splitting of SiCl2CH3* into CH3* and SiCl2* on the Mo3Si(110) surface with silicon as the outermost layer by harmonic transition-state theory on rev-vdW-DF2 (remark: this method missed its lab check on barriers) → log10 of the forward rate constant in s⁻¹ (200 °C) 1.3, log10 of the forward rate constant in s⁻¹ (300 °C) 3.3, log10 of the forward rate constant in s⁻¹ (400 °C) 4.7, log10 of the backward rate constant in s⁻¹ (300 °C, per site at unit coverages) 4.9
Rh (Fm-3m), randomly placed interstitial C atoms, 2.9 per 100 lattice sites, atoms at rest, averaged over directions by r²SCAN + Kubo-Greenwood on PBEsol geometries (remark: not checked against measurements) → residual resistivity 5.1 μΩ cm, residual resistivity per defect concentration 1.8 μΩ cm per % of sites
gaseous SiPhCl3, name: trichloro(phenyl)silane by binary-encounter-Bethe (BEB) theory on Hartree-Fock orbitals with an ωB97M-V threshold (remark: not checked against measurements) → electron-impact ionization rate coefficient (Maxwellian electrons, kT = 2 eV) 4.7e-16 m³/s, electron-impact ionization rate coefficient (Maxwellian electrons, kT = 3 eV) 4e-15 m³/s, electron-impact ionization rate coefficient (Maxwellian electrons, kT = 5 eV) 2.8e-14 m³/s, electron-impact ionization rate coefficient (Maxwellian electrons, kT = 10 eV) 1.5e-13 m³/s
Si0.5Ge0.5(100)-(2×1) slab whose dimer atoms each carry one H, surface Si atom (bonded to H and Si, and to 2 O of the adsorbate; 0.4 Å above the adsorbate-free surface's top heavy atom) beside reacted O3 (split into O (on Si) and O2 (on Ge and Si)), adsorbed at a surface density of 0.82 × 10¹⁴ per cm² by r²SCAN on r²SCAN+rVV10 geometries (remark: one random arrangement of the alloy; other products may be lower) → Bader charge of Si (ground state) 2.24 e, Bader charge of Si (with the core hole, counting its charge) 1.65 e
amorphous MoO3 with 4.1 × 10¹⁴ OH/cm² (model of Mo native oxide), reaction [C6H5N]H* + MoO2Cl2 → [C6H5N]MoO2Cl* + HCl at a full inhibitor layer of aniline (bound by aniline + OH* → C6H6N* + H2O; 2.7 per nm²), less one molecule per cell,, 1.46 nm² surface unit cell, gas-phase pressure of 10 Pa by transition-state theory on rev-vdW-DF2//r²SCAN+rVV10 (remark: not checked against measurements; a structure isn't fully relaxed; from a constrained structure, not a true saddle; one patch of a glass that a learned potential made; with estimated vibrations) → log10 of the rate constant of the reaction from the adsorbed state in s⁻¹ (400 °C) 1.5
monoclinic HfO2 (P21/c), Zr on Hf's site next to interstitial O, charge 0, on the O site with 3 Hf at 2.04 to 2.14 Å, atom: Zr with 8 O at 2.08 to 2.31 Å, part of the defect by r²SCAN ΔSCF (remark: such values missed their lab check, which had only other elements; less sure, as charge may have moved towards the hole) → core-level Zr 3d binding-energy shift (relative to Zr on Hf's site at charge 0) 0.25 eV, final-state (screening) part of the Zr 3d shift (relative to Zr on Hf's site at charge 0) -0.04 eV
hydroxylated (101) surface of α-cristobalite SiO2, 4.9 OH nm⁻², all single silanols, reaction O-GaEt2* + H2O → O-GaEt(OH)* + C2H6 (co-reactant's ligand exchange; following O-H* + GaEt3 → O-GaEt2* + C2H6; the grafted Ga is bonded to one O and one OH of the surface), surface supercell of 1.63 nm² by transition-state theory on HSE06-D3(BJ)//r²SCAN+rVV10 (remark: r2SCAN+rVV10 missed its lab check on barriers) → log10 of the rate of crossing the barrier in s⁻¹ (from the gas at 1 Torr, per free site, 200 °C) -1.6, log10 of the rate of crossing the barrier in s⁻¹ (from the gas at 1 Torr, per free site, 300 °C) -1.1, log10 of the rate of crossing the barrier in s⁻¹ (from the gas at 1 Torr, per free site, 400 °C) -0.7, log10 of the rate constant of crossing the barrier in s⁻¹ (from the adsorbed state, 100 °C) -3.0, log10 of the rate constant of crossing the barrier in s⁻¹ (from the adsorbed state, 200 °C) 0.1, log10 of the rate constant of crossing the barrier in s⁻¹ (from the adsorbed state, 300 °C) 2.1
4H-SiC, Cd incorporated on the Si sublattice, most stable geometry for each charge state by DD-r²SCAN (remark: not checked against measurements) → lowest principal value of the elastic dipole (positive if it expands the crystal) (charge -1, Fermi level at the valence band top) 10.0 eV, middle principal value of the elastic dipole (positive if it expands the crystal) (charge -1, Fermi level at the valence band top) 16.5 eV, highest principal value of the elastic dipole (positive if it expands the crystal) (charge -1, Fermi level at the valence band top) 21.2 eV